DFT results

1. amorphous In-Ga-Zn oxide (In:Ga:Zn = 4:2:3), O atom (bonded to 1 In, 1 Ga and 1 Zn; to 1 In, 2 Ga and 1 Zn without the defect; 2.94 Å from the defect) at an O vacancy (charge +2; the missing O was bonded to 1 In, 1 Ga and 2 Zn; nearest metals Zn at 2.1 Å, In at 2.5 Å, Ga at 2.6 Å, Zn at 2.7 Å and Zn at 3.5 Å): DFT-r2SCAN (remark: such values missed their lab check; a learned potential made the glass; includes a lasting rearrangement of the glass) NQCC C_Q for ¹⁷O 4.95 MHz, η (EFG) 0.43
2. an O vacancy near the interface of amorphous Al2O3 on amorphous SiO2, 1.2 Å into the amorphous Al2O3 from interface 1: DFT-HSE06 (remark: one site in one model; shallow levels aren't counted; a nearby site is lower; a lower state of another sort isn't counted; includes a wider rearrangement of the stack; a lower structure may be missing) stable charge state at the VBM of amorphous Al2O3 2 e, q at EF = E_CBM of amorphous Al2O3 0.00 e
3. B4C (space group Cm), interstitial Ni: r2SCAN with HSE06 band edges (remark: a lower state may be missing) ZPL energy for electron capture by the +1 charge state 2.71 eV, relaxation energy for electron capture in charge state +1 0.19 eV, mean phonon energy ħω for electron capture at q = +1 88 meV, lower limit on the Huang–Rhys factor for electron capture by a center of charge +1 2.2, classical ΔEb for nonradiative electron capture at charge +1 8.40 eV, emission FWHM at room temperature for electron capture in charge state +1 0.31 eV
4. Pt atom adsorbed on the surface of a freestanding 1T-SnS2 monolayer: rev-vdW-DF2 (remark: such values missed their lab check) (+2/+1) thermodynamic transition level above the valence band edge -0.35 eV, (+2/+1) thermodynamic transition level below the conduction band edge 1.83 eV, charge-state transition energy E(+2/+1) on the absolute vacuum scale -7.29 eV, (+1/0) thermodynamic transition level above the valence band edge 0.49 eV, (+1/0) thermodynamic transition level below the conduction band edge 0.99 eV, charge-state transition energy E(+1/0) on the absolute vacuum scale -6.45 eV
5. 2H-WSe2 (space group P63/mmc), Br on Se's site: DD-RSH-CAM (remark: a further charge may be stable; this method missed its lab check) maximum stable charge state, q_max 1 e, lowest charge state that is stable 0.00 e
6. gas-phase dissociation ZrF3(NMe2) → ZrF2(NMe2) + F: ωB97M-V//ωB97X-D3(BJ) (remark: not checked against measurements) bond cleavage energy at 0 K 6.67 eV
7. α-quartz SiO2 (space group P3221), B on Si's site next to interstitial H, in its lowest form at each charge: HSEsol (remark: the supercell may bias an open shell's anisotropy; not checked against measurements) lowest eigenvalue of the elastic dipole tensor in charge state +1, with the Fermi level at the VBM (positive for lattice expansion) -5.1 eV, middle eigenvalue of the elastic dipole tensor, charge state +1, EF at the valence band maximum (positive for lattice expansion) -2.1 eV, largest principal value of the elastic dipole tensor in charge state +1 with the Fermi level at the VBM (positive for lattice expansion) -1.5 eV
8. gas-phase reaction SeFCl → SeCl + F: CCSD(T)//PBE0-D3(BJ) bond dissociation energy at 298 K (as an enthalpy) 318.9 kJ/mol
9. w-Al0.75Sc0.25N with 6.25% Si and 2.08% compensating vacancies on the cation sublattice, (0001) growth plane, +1% biaxial strain, one quasi-random Al32Sc12Si3N48 simulation cell, free of domain walls: r2SCAN+rVV10 (remark: this method missed its lab check) out-of-plane d33,f of a substrate-clamped film 11.56 pm/V
10. rutile TiO2 with 2 Ti replaced by Ce in a supercell of 8 formula units, single quasi-random cell, stress σ = 0, SG P1, a ≤ b (ideal rutile axes): DFT (LDA) (remark: the same calculation in r2SCAN+rVV10 missed its lab check; the rutile cell is partly reconstructed; the cell is polar, so this may be a frozen ferroelectric's response; undoped rutile TiO2 comes out much too soft) soft-mode wavenumber along a 140 cm^-1, b-axis soft-mode frequency 140 cm^-1, soft TO mode frequency for E ∥ c 277 cm^-1, relative contribution of the soft mode to the lattice dielectric constant along a 0.17, proportion of the ionic dielectric response along b arising from the soft phonon 0.17, fraction of the c-axis ionic permittivity due to the soft mode 0.18
11. the gas-phase dissociative electron attachment e⁻ + Hf(CF3)Cl3 → HfCl3 + CF3⁻: ωB97M-V//ωB97X-D3(BJ) (remark: not checked against measurements) thermodynamic energy threshold E_thr at 0 K 1.39 eV
12. carbon-bridged OSG (SiCOH) with bridging CH2:O = 1:3 (model Si32C16O48H32), one Kr atom, transition-state geometry, one cell's bottleneck, ring composition 11 Si, 3 C, 8 O, center 0.95 Å from the nearest unperturbed host atom, shortest guest–host distance 2.43 Å (Kr–H): r2SCAN+rVV10 (remark: the glass is a bond-switching model) Bader charge on Kr 0.01 e, Δr_max of the host atoms 1.98 angstrom, strain energy of the glass network 0.82 eV
13. gaseous TiMeCl3, name: trichloro(methyl)titanium: ωB97M-V//ωB97X-D3(BJ) Ti 3d contribution to the orbital occupied by the extra electron at the optimized anion geometry 78 %, Cl 3p contribution to the orbital occupied by the extra electron at the optimized anion geometry 13 %, fraction of the relaxed anion's excess-electron orbital outside the occupied free-atom shells 8 %, root-mean-square radius of the excess electron's orbital at the optimized anion geometry 1.2 angstrom
14. gas-phase dissociative ionization e⁻ + Zn(dmae)2 → Zn(dmae) + dmae⁺ (rearranged) + 2 e⁻, dmae: 2-dimethylaminoethoxo: ωB97M-V//ωB97X-D3(BJ) (remark: not checked against measurements) thermodynamic energy threshold E_thr at 0 K 9.11 eV
15. gas-phase DI channel e⁻ + LaCl2I → 2e⁻ + LaCl2⁺ + I: CCSD(T)//ωB97X-D3(BJ) (remark: not checked against measurements; includes a large, rough spin-orbit shift) thermodynamic energy threshold E_thr at 0 K 9.75 eV
16. In/Cu(111) (single adatom): transition-state theory on RPBE with r2SCAN+rVV10's prefactor (remark: the same calculation in r2SCAN+rVV10 missed its lab check on barriers; only a scale, as the barrier is under 3 kT) rate constant k_hop(25 °C) per path, easiest direction 3.6e+11 s⁻¹, rate constant k_hop(100 °C) per path, easiest direction 4.3e+11 s⁻¹, rate constant k_hop(250 °C) per path, easiest direction 5.1e+11 s⁻¹, rate constant k_hop(400 °C) per path, easiest direction 5.7e+11 s⁻¹
17. otherwise H-covered Si(001)-2×1, reaction PH3(g) → PH2* + H* (dissociative adsorption) at the two atoms of one dimer (bare Ge and bare Ge), 2.36 nm² cell: HSE06-D3(BJ)//r2SCAN+rVV10 (remark: r2SCAN+rVV10 missed its lab check on barriers) forward reaction barrier from the adsorbed state 0.84 eV, transition-state energy relative to the separated reactants -0.26 eV, Ea,rev 1.65 eV
18. OH/NH-covered β-Si3N4(0001), with 6.0 OH nm⁻² and 6.0 NH nm⁻², HfCl4 adsorbed on a full inhibitor layer of (dimethylamino)trimethylsilane (bound by SiMe3(NMe2) + H* → SiC3H9* + C2H7N; 2.0 per nm²), less one molecule per cell,, 1.50 nm² slab cell, gas phase at 10 Pa: transition-state theory on ωB97M-V//r2SCAN+rVV10 (remark: not checked against measurements; the slab has a lower form; with estimated vibrations) log10 of the equilibrium fractional coverage of the molecular (non-dissociated) precursor state at 250 °C, ignoring its reactions 0.0
19. initially clean MgO(100) with 0.7 adsorbed HF molecules per nm², 1.41 nm² surface cell: HSE06//r2SCAN+rVV10 valence band edge of the top half of the slab, referenced to the vacuum level -6.66 eV, LUMO level of the upper half of the slab relative to vacuum -1.24 eV
20. 180° DW on (11-20) in wurtzite-type BeO, IDB in the armchair configuration: r2SCAN+rVV10 (remark: not checked against measurements) domain wall energy 262.6 mJ/m², Peierls energy barrier for one-step translation of the whole domain wall 297.9 mJ/m², electric field that suppresses the barrier to collective motion of the entire domain wall at 0 K 33 MV/cm, polarization change from one side of the DW to the other 248.6 μC/cm2
21. amorphous Ga-Zn mixed oxide with a molar Ga-to-Zn ratio of 2:1, O atom (neighbours Ga at 1.90 Å (which has 4 O), Zn at 1.98 Å (4 O), Zn at 2.05 Å (4 O), Zn at 2.10 Å (4 O); 1.75 Å from the defect) at an O vacancy (charge +2; the missing O was bonded to 2 Ga and 2 Zn; nearest metals Ga at 1.8 Å, Zn at 2.3 Å, Zn at 2.6 Å, Ga at 2.6 Å and Zn at 3.0 Å): LAK ΔSCF on r2SCAN geometries (remark: not checked against measurements; a learned potential made the glass; includes a lasting rearrangement of the glass; without the cell's charged background, about 0.2 eV higher per unit of positive charge) oxygen 1s core-level binding energy minus its mean value in the film without defects 0.34 eV
22. cubic gallium arsenide (space group F-43m, No. 216), Ge substituting for Ga at an extrinsic stacking fault (ESF) on (111), charge state +1: PBEsol on rescaled r2SCAN geometries (VASP) (remark: not checked against measurements; uncertain by about 0.005 eV from the potential step across the fault) dopant segregation energy at the site closest to the fault plane, taken from the side of the polar fault with the lower dopant energy, negative values meaning segregation is favored -0.003 eV, dopant segregation energy at the most favorable site near the fault, taken from the side of the polar fault with the lower dopant energy, negative values meaning segregation is favored -0.008 eV
23. the second intermediate in the aqueous cleavage of the Ga-O bond of Ga(OH)2(H2O)-OGa(OH)2(H2O) (a cluster model of Ga2O3) by two HF, 3 further explicit waters, etchant at 1 mol/L, its parts already together, a path on which the metal first binds the new group; at this point: with the bond whole and a new group other than water on the metal: ωB97M-V/SMD//B3LYP-D4 Ga-O Wiberg bond order (bond to the leaving group) 0.40, charge of the central Ga in Knizia's intrinsic atomic orbital scheme 1.37 e, IAO partial charge of the leaving oxygen atom -0.82 e
24. aluminum nitride, zinc incorporated on the aluminum sublattice, spin state with total moment 2 μB for defect charge +1 and 1 μB for defect charge 0: DFT-r2SCAN (remark: one charge would lose its carrier to a band; such barriers missed their lab check, and real ones can be far lower) classical hole trapping barrier from configuration-coordinate potential energy curves, defect charge 0 before capture 0.18 eV
25. orthorhombic Ru2Si (space group Pnma, No. 62), suspended 0.43 nm diameter [100]-oriented nanowire, 6 atoms/cell, cell formula Ru4Si2: PBEsol on rescaled r2SCAN geometries (remark: this method missed its lab check on elements' work functions) work function Φ 4.55 eV
26. interstitial H near the interface of orthorhombic Hf0.5Zr0.5O2(100) on amorphous Al2O3, 2.5 Å into the amorphous Al2O3 from interface 2, bonded to 1 O at charge +1, bonded to 2 Al at charge -1: HISS (remark: one site in one model; the same calculation in HSE06 missed its lab check) effective correlation energy U for defect charge q = 0 -4.39 eV
27. HF/HCl-induced Si–O scission in Si(OSiH3)3-OH (a cluster mimicking SiO2) in aqueous medium, associative route in 1 M pre-associated etchant with 3 extra explicit solvent waters: ωB97M-V/SMD//B3LYP-D4 (remark: this method missed its lab check; the change with temperature is unreliable) free energy of activation ΔG_act (80 °C, max. rise from reactants or any prior minimum) 75.5 kJ/mol, log10(k_Eyring/s⁻¹) per bond at 80 °C with 1 mol/L pre-associated etchant 1.7
28. LaF3 (bulk) (space group P-3c1), etch reaction LaF3(s) + 2 THF(g) → LaF3(THF)2(g): ωB97M-V//r2SCAN+rVV10 (remark: only r2SCAN+rVV10 has a lab check's verdict) ΔE_overall per atom removed 2.76 eV
29. Cu–Cd pair (neutral atoms, isolated), collision: head-on, energy: CM frame, electronic state: lowest found: scalar-relativistic Hartree-Fock (remark: not checked against measurements) minimum internuclear distance at a collision energy of 1 eV 2.205 angstrom, minimum internuclear distance at a collision energy of 3 eV 1.933 angstrom, minimum internuclear distance at a collision energy of 10 eV 1.640 angstrom, minimum internuclear distance at a collision energy of 30 eV 1.381 angstrom, minimum internuclear distance at a collision energy of 100 eV 1.105 angstrom, minimum internuclear distance at a collision energy of 300 eV 0.854 angstrom
30. orthorhombic YCoGe2 (space group Cmcm, No. 63), r2SCAN cell and atomic positions, with b > a > c: DFT-HSE06 vF (Fermi-surface average) 7.57 ×10⁵ m/s
31. 8-formula-unit SrHfO3 perovskite supercell with 2 Ca substituted for Sr, one SQS supercell relaxed to zero stress, P21/m symmetry: DFT-PBEsol (remark: not checked against measurements) calculated VBM–CBM gap 4.22 eV
32. Bi adatom on a free-standing 1H-WS2 monolayer with a V_S2 column vacancy (top and bottom S of the same column missing): RPBE on r2SCAN+rVV10 geometries (remark: the same calculation in r2SCAN+rVV10 missed its lab check; a lower state that displaces an atom of the sheet isn't counted) −ΔE_ads at the most stable site, relative to the free atom 1.45 eV, ΔE at the most stable site, relative to an adatom on the defect-free sheet -1.53 eV